Computed values

GaVI₄ (No. 10) by r2SCAN+U+rVV10 -> exfoliation energy 13.6 meV Å⁻², layer exfoliation energy (ΔE_exf) 68 meV per atom, E_exf (lower-energy stacking) 13.9 meV Å⁻², monolayer density of states at the Fermi level 0.24 per eV per atom, VB–CB overlap (monolayer) 0.27 eV
MgTe (No. 166) by r2SCAN+rVV10 -> exfoliation energy 11.8 meV Å⁻², layer exfoliation energy (ΔE_exf) 55 meV per atom, E_exf (lower-energy stacking) 12.7 meV Å⁻²
GdBiI6 (C2) by r2SCAN+rVV10 -> exfoliation energy 11.2 meV Å⁻², layer exfoliation energy (ΔE_exf) 69 meV per atom, E_exf (lower-energy stacking) 11.5 meV Å⁻²
Ni₃(PO₄)₂·8H₂O (No. 12) by r2SCAN+U+rVV10 -> exfoliation energy 54.5 meV Å⁻², layer exfoliation energy (ΔE_exf) 65 meV per atom, single-layer ionisation potential 5.16 eV, electron affinity of an isolated layer 1.11 eV, single-layer thickness (outermost atoms, center to center) 7.41 Å
GeTeSe (No. 1) by r2SCAN+rVV10 -> exfoliation energy 17.0 meV Å⁻², layer exfoliation energy (ΔE_exf) 71 meV per atom, vacuum potential jump across the isolated layer 0.11 eV
Ga₂CrTe₄ (No. 164) by r2SCAN+rVV10 -> exfoliation energy 18.3 meV Å⁻², layer exfoliation energy (ΔE_exf) 39 meV per atom, monolayer density of states at the Fermi level 0.38 per eV per atom, single-layer work function Φ 3.81 eV, net moment μ_net of the free-standing layer 3.85 μB per formula unit
Cu₂MnTe₃ (No. 11) by r2SCAN+rVV10 -> exfoliation energy 22.3 meV Å⁻², layer exfoliation energy (ΔE_exf) 79 meV per atom, monolayer density of states at the Fermi level 0.35 per eV per atom, single-layer work function Φ 4.96 eV, net moment μ_net of the free-standing layer 3.56 μB per formula unit
Ni₂Te (No. 164) by r2SCAN+rVV10 -> exfoliation energy 28.3 meV Å⁻², layer exfoliation energy (ΔE_exf) 65 meV per atom, monolayer density of states at the Fermi level 0.56 per eV per atom, single-layer work function Φ 4.26 eV, single-layer thickness (outermost atoms, center to center) 4.28 Å
Ta2RhSe6 (C2/m) by r2SCAN+rVV10 -> exfoliation energy 21.5 meV Å⁻², layer exfoliation energy (ΔE_exf) 75 meV per atom, monolayer density of states at the Fermi level 0.30 per eV per atom, single-layer work function Φ 4.61 eV, single-layer thickness (outermost atoms, center to center) 3.30 Å
Ag2BiTe3 (P21/m) by r2SCAN+rVV10 -> exfoliation energy 23.1 meV Å⁻², layer exfoliation energy (ΔE_exf) 106 meV per atom, monolayer density of states at the Fermi level 0.34 per eV per atom, single-layer work function Φ 5.35 eV, single-layer thickness (outermost atoms, center to center) 4.23 Å
Cr2MoO8 (Cm) by r2SCAN+U+rVV10 -> exfoliation energy 22.6 meV Å⁻², layer exfoliation energy (ΔE_exf) 68 meV per atom, vacuum potential jump across the isolated layer 0.56 eV, single-layer thickness (outermost atoms, center to center) 4.34 Å
RbPCl₄ (No. 12) by r2SCAN+rVV10 -> exfoliation energy 5.8 meV Å⁻², layer exfoliation energy (ΔE_exf) 17 meV per atom, E_exf (lower-energy stacking) 8.6 meV Å⁻², single-layer ionisation potential 6.24 eV, electron affinity of an isolated layer 2.63 eV
Zn₃In₂Cl₈ (No. 12) by r2SCAN+rVV10 -> exfoliation energy 14.2 meV Å⁻², layer exfoliation energy (ΔE_exf) 57 meV per atom, exfoliation energy of the unrelaxed monolayer 19.5 meV Å⁻², single-layer ionisation potential 6.27 eV
ZnBrCl (No. 25) by r2SCAN+rVV10 -> exfoliation energy 12.3 meV Å⁻², layer exfoliation energy (ΔE_exf) 57 meV per atom, vacuum potential jump across the isolated layer 0.19 eV, single-layer thickness (outermost atoms, center to center) 2.84 Å
SrAl (No. 166) by r2SCAN+rVV10 -> exfoliation energy 44.2 meV Å⁻², layer exfoliation energy (ΔE_exf) 193 meV per atom, monolayer density of states at the Fermi level 0.73 per eV per atom, single-layer work function Φ 2.74 eV, single-layer thickness (outermost atoms, center to center) 4.40 Å
Ba₄RhSe (No. 12) by r2SCAN+rVV10 -> exfoliation energy 38.0 meV Å⁻², layer exfoliation energy (ΔE_exf) 235 meV per atom, E_exf (lower-energy stacking) 39.3 meV Å⁻², monolayer density of states at the Fermi level 0.74 per eV per atom, single-layer work function Φ 2.65 eV
GdInI₆ (No. 5) by r2SCAN+rVV10 -> exfoliation energy 11.5 meV Å⁻², layer exfoliation energy (ΔE_exf) 68 meV per atom, E_exf (lower-energy stacking) 11.7 meV Å⁻²
V₃Te₂ (No. 139) by r2SCAN+rVV10 -> exfoliation energy 28.0 meV Å⁻², layer exfoliation energy (ΔE_exf) 62 meV per atom, monolayer density of states at the Fermi level 0.34 per eV per atom, single-layer work function Φ 4.03 eV, net moment μ_net of the free-standing layer 0.84 μB per formula unit
Cu₃(SeO₃)₂Cl₂ (No. 12) by r2SCAN+rVV10 -> exfoliation energy 18.1 meV Å⁻², layer exfoliation energy (ΔE_exf) 38 meV per atom, single-layer ionisation potential 6.76 eV, electron affinity of an isolated layer 5.68 eV
MnFeSe₂ (No. 115) by r2SCAN+rVV10 -> exfoliation energy 18.9 meV Å⁻², layer exfoliation energy (ΔE_exf) 75 meV per atom, single-layer ionisation potential 5.41 eV, electron affinity of an isolated layer 4.79 eV, single-layer thickness (outermost atoms, center to center) 3.00 Å
PaHSeCl (No. 160) by r2SCAN+rVV10 -> exfoliation energy 17.7 meV Å⁻², layer exfoliation energy (ΔE_exf) 58 meV per atom, monolayer density of states at the Fermi level 0.44 per eV per atom, vacuum potential jump across the isolated layer 1.07 eV
La₄C₂Se (No. 166) by r2SCAN+rVV10 -> exfoliation energy 62.8 meV Å⁻², layer exfoliation energy (ΔE_exf) 118 meV per atom, E_exf (lower-energy stacking) 65.8 meV Å⁻², monolayer density of states at the Fermi level 0.61 per eV per atom, single-layer work function Φ 3.26 eV
MoOF₂ (No. 71) by r2SCAN+U+rVV10 -> exfoliation energy 21.4 meV Å⁻², layer exfoliation energy (ΔE_exf) 66 meV per atom, monolayer density of states at the Fermi level 0.10 per eV per atom, single-layer work function Φ 5.70 eV
LaC (No. 12) by r2SCAN+rVV10 -> exfoliation energy 66.0 meV Å⁻², layer exfoliation energy (ΔE_exf) 244 meV per atom, monolayer density of states at the Fermi level 0.50 per eV per atom, single-layer work function Φ 3.19 eV, net moment μ_net of the free-standing layer 0.55 μB per formula unit